Computed values

HISS gives Mg2YPd2 (I4/mmm) (on the lattice of Mg2YNi2) (remark: without LO-TO splitting) a highest phonon wavenumber at q = 0 (without LO–TO splitting) of 374 cm-1.
HSE06 gives Fe3 Ni2 (C2/m) (remark: without LO-TO splitting) a highest phonon wavenumber at q = 0 (without LO–TO splitting) of 272 cm-1.
PBEsol predicts that Ag1 Cl4 Li3 (R3m) (+2% biaxial strain in the (0001) plane, other dimensions held) (remark: without LO-TO splitting) has a highest phonon wavenumber at q = 0 (without LO–TO splitting) of 388 cm-1.
r2SCAN predicts that Br6 Hg1 Pd1 Tl2 (C2/m) (on the lattice of Tl2PdHgCl6) (remark: without LO-TO splitting) has a highest phonon wavenumber at q = 0 (without LO–TO splitting) of 262 cm-1.
PBEsol predicts that In1 K1 S2 (I-4m2) (remark: without LO-TO splitting) has a highest phonon wavenumber at q = 0 (without LO–TO splitting) of 297 cm-1.
PET-OMat-S (machine-learned potential) gives Fe1 Ni1 Pt1 (I4mm) (remark: without LO-TO splitting) a highest phonon wavenumber at q = 0 (without LO–TO splitting) of 258 cm-1.
PBEsol predicts that Ag1 Ba1 Mg1 (P-6m2) (remark: without LO-TO splitting) has a highest phonon wavenumber at q = 0 (without LO–TO splitting) of 205 cm-1.
HSE06 predicts that Al1 Ga2 Hf1 (I4/mmm) (remark: without LO-TO splitting) has a highest phonon wavenumber at q = 0 (without LO–TO splitting) of 338 cm-1.
BEEF-vdW gives Hf1 P2 Sc1 (P4/mmm) (remark: without LO-TO splitting) a highest phonon wavenumber at q = 0 (without LO–TO splitting) of 350 cm-1.
vdW-DF2 gives Pd2 Pt1 Sn1 (P4/mmm) (-4.5% biaxial strain in the (001) plane) (remark: without LO-TO splitting) a highest phonon wavenumber at q = 0 (without LO–TO splitting) of 184 cm-1.
r2SCAN+D3(BJ) predicts that S2 V3 (I4/mmm) (remark: without LO-TO splitting) has a highest phonon wavenumber at q = 0 (without LO–TO splitting) of 415 cm-1.
r2SCAN gives Be3 Hg1 S2 Te2 (R3m) (remark: without LO-TO splitting) a highest phonon wavenumber at q = 0 (without LO–TO splitting) of 681 cm-1.
r2SCAN gives O5 Se1 Ti6 (P-62m) (-2% biaxial strain in the (10-10) plane) (remark: without LO-TO splitting) a highest phonon wavenumber at q = 0 (without LO–TO splitting) of 521 cm-1.
PET-OMAD-S (machine-learned potential) gives Ga2PSb (C2/m) (remark: doubtful; without LO-TO splitting) a highest phonon wavenumber at q = 0 (without LO–TO splitting) of 189 cm-1.
PBEsol gives Be1 Cl4 Cu2 (I-42m) (at 4 GPa) (remark: without LO-TO splitting) a highest phonon wavenumber at q = 0 (without LO–TO splitting) of 570 cm-1.
PBEsol predicts that TaVGa (Imma) (-0.5% biaxial strain in the (100) plane) (remark: without LO-TO splitting) has a highest phonon wavenumber at q = 0 (without LO–TO splitting) of 414 cm-1.